First-principles data

Cs3CrF5 [P4/mmm]
functional: r2SCAN+U
ΔH_f: -2.9 eV per atom

Mn2FeF6 [C2/m, No. 12]
functional: r2SCAN+U
volume: 12 Å3/atom

Ba2CeMoO6 [Fm-3m, No. 225]
functional: r2SCAN meta-GGA
volume: 15 Å3/atom

SrCu2O2 [I41/amd, No. 141]
functional: r2SCAN+rVV10
net spin moment: 0.0 Bohr magnetons per atom

LaCrC2 [Amm2], double counting: fixed, kelvin: 600
functional: PBEsol+DMFT at 600 K with a fixed double counting
percentage of magnetic-ion-derived states at the poorer edge of the DMFT gap E_g, reported as 0 if E_g is zero or set by a wide band: 0.0 %

Li3MgTaO5 [P-1, No. 2]
functional: DFT (PBE)
volume: 10 Å3/atom

ZnGaAsTe [R3m, No. 160]
functional: HSE06 hybrid DFT
bulk modulus calculated with the HSE06 hybrid functional: 58 GPa
HSE06 shear modulus G: 34 GPa
Young's modulus calculated with HSE06: 85 GPa

Gd3SbO3 [C2/m, No. 12]
functional: r2SCAN meta-GGA
calculated E_g^dir: 0.92 eV

LuCu3Se3 [P-31m, No. 162]
functional: HSE06 hybrid DFT
calculated E_g^dir: 1.94 eV

CsNbF6 [P63mc]
functional: DFT (PBE)
net spin moment: 0.0 Bohr magnetons per atom

RbNaTiO3 [Cmcm, No. 63]
functional: r2SCAN+rVV10
volume: 15 Å3/atom

LaMgAs2 [P4/nmm]
functional: a learned potential, on a structure that the potential relaxed and DFT didn't
mean atomic volume of the structure optimised with a machine-learned potential and not with DFT: 23.07 Å3/atom
formation energy from a machine-learning potential on its own relaxed structure without DFT relaxation: -1.062 eV per atom
ML-potential decomposition energy (negative if stable, structure relaxed by the potential and not by DFT): 153 meV/atom

Rb2SrWO5 [Cmcm, No. 63]
functional: DFT (PBEsol)
volume: 18 Å3/atom

Na2UTiO6 [P21/c]
functional: r2SCAN meta-GGA
calculated band-gap energy: 2.3 eV

Ca5MgSn3 [Imm2, No. 44]
functional: HSE06 hybrid DFT
calculated E_g^dir: 1.01 eV

wurtzite-derived manganese germanium nitride
functional: r2SCAN+rVV10
ΔH_f: -0.5 eV per atom

ordered Cs0.5Na0.5VO3 [I4/mmm, No. 139]
functional: r2SCAN meta-GGA
bulk modulus K: 27 GPa

RbZn4Sb4 [Cmmm, No. 65]
functional: r2SCAN+rVV10
volume: 30 Å3/atom

MnPtO4 [I41md, No. 109], element: Mn
functional: PBEsol+U+V (U and V by linear response)
maximum atomic moment m_max within PBEsol+U+V: 2.72 Bohr magnetons

Lu2YPt2 [P42/mnm]
functional: r2SCAN meta-GGA
ΔH_f: -1.2 eV per atom

Li3RhH4 [Cmcm]
functional: r2SCAN meta-GGA
ΔH_f: -0.5 eV per atom

Na3Fe4As2P2 [I4/mmm, No. 139]
functional: r2SCAN meta-GGA
net spin moment: 0.0 Bohr magnetons per atom

UWC2 [Pnma, No. 62]
functional: r2SCAN meta-GGA
volume: 13 Å3/atom

Fe2CoSi [P4/nmm, No. 129]
functional: r2SCAN meta-GGA
crystallographic density D_x: 7.57 g cm⁻³
E_coh: 5.01 eV per atom
DOS(E_F): 0.551 per eV per atom